DFT results

* Mg4RhPtSn2 (P-6m2): r²SCAN average Bader volume of Mg 6.8 Å³, average Bader volume of Rh 36.0 Å³, average Bader volume of Pt 37.0 Å³, average Bader volume of Sn 27.3 Å³
* Ca2GeIr4Si3 (No. 115): r²SCAN average Bader volume of Ca 12.5 Å³, average Bader volume of Ir 24.1 Å³, average Bader volume of Ge 14.3 Å³, average Bader volume of Si 11.4 Å³
* Mg5Ti (No. 51): r²SCAN average Bader volume of Mg 18.7 Å³, average Bader volume of Ti 34.3 Å³
* AgAl7Ga4 (No. 164): r²SCAN average Bader volume of Ag 19.1 Å³, average Bader volume of Ga 18.7 Å³, average Bader volume of Al 14.7 Å³
* Ir2RuSc4 (No. 166): r²SCAN average Bader volume of Sc 11.1 Å³, average Bader volume of Ru 21.4 Å³, average Bader volume of Ir 32.0 Å³
* Br6Cd2Pb (No. 12): r2SCAN+rVV10 average Bader volume of Pb 24.9 Å³, average Bader volume of Cd 17.1 Å³, average Bader volume of Br 36.3 Å³
* AgPtF6 (P-1): r²SCAN average Bader volume of Ag 15.6 Å³, average Bader volume of Pt 12.0 Å³, average Bader volume of F 13.6 Å³
* MnRuRhGa (F-43m): r²SCAN average Bader volume of Mn 9.8 Å³, average Bader volume of Ru 16.4 Å³, average Bader volume of Rh 16.4 Å³, average Bader volume of Ga 11.1 Å³
* Ac4CuO7 (No. 12): r2SCAN+U average Bader volume of Cu 13.1 Å³, average Bader volume of Ac 21.4 Å³, average Bader volume of O 14.7 Å³
* Hf3Pb2S8 (No. 12): r2SCAN+rVV10 average Bader volume of Pb 25.7 Å³, average Bader volume of Hf 12.3 Å³, average Bader volume of S 29.3 Å³
* Ba3P2S8 (No. 164): r2SCAN+rVV10 average Bader volume of Ba 26.4 Å³, average Bader volume of P 9.4 Å³, average Bader volume of S 28.9 Å³
* Y4PtIn (F-43m): r²SCAN average Bader volume of Y 21.3 Å³, average Bader volume of Pt 38.4 Å³, average Bader volume of In 38.3 Å³
* Ir9Nb2Rh (No. 123): r²SCAN average Bader volume of Nb 10.9 Å³, average Bader volume of Rh 13.0 Å³, average Bader volume of Ir 15.6 Å³
* Fr2O14Pu3Te2 (No. 2): r2SCAN+U average Bader volume of Fr 42.2 Å³, average Bader volume of Pu 14.1 Å³, average Bader volume of Te 23.8 Å³, average Bader volume of O 16.4 Å³
* BaIr (No. 194): r²SCAN average Bader volume of Ba 28.7 Å³, average Bader volume of Ir 31.9 Å³
* Zn4(P2Se6)3 (C2/m): r2SCAN+rVV10 average Bader volume of Zn 14.4 Å³, average Bader volume of P 15.0 Å³, average Bader volume of Se 31.6 Å³
* CoRu2Zr3 (No. 123): r²SCAN average Bader volume of Zr 13.5 Å³, average Bader volume of Co 18.4 Å³, average Bader volume of Ru 21.7 Å³
* Li5Ce3S8 (R-3m): r²SCAN average Bader volume of Li 4.0 Å³, average Bader volume of Ce 18.5 Å³, average Bader volume of S 32.2 Å³
* Fe3Mo (No. 225): r²SCAN average Bader volume of Mo 14.7 Å³, average Bader volume of Fe 11.9 Å³
* ZrTiSbAs (P-3m1): r²SCAN average Bader volume of Zr 15.1 Å³, average Bader volume of Ti 11.2 Å³, average Bader volume of Sb 31.2 Å³, average Bader volume of As 25.6 Å³
* Ag2O4P (No. 139): r²SCAN average Bader volume of Ag 22.2 Å³, average Bader volume of P 2.9 Å³, average Bader volume of O 15.7 Å³
* Ca2Pd5Zn12 (No. 166): r²SCAN average Bader volume of Ca 14.2 Å³, average Bader volume of Pd 17.8 Å³, average Bader volume of Zn 16.0 Å³
* C9H9NNaO7PS (No. 2): r2SCAN+rVV10 average Bader volume of S 26.8 Å³
* Nd4Ni3O8 (No. 139): r2SCAN+U average Bader volume of Nd 15.9 Å³, average Bader volume of Ni 12.0 Å³, average Bader volume of O 12.3 Å³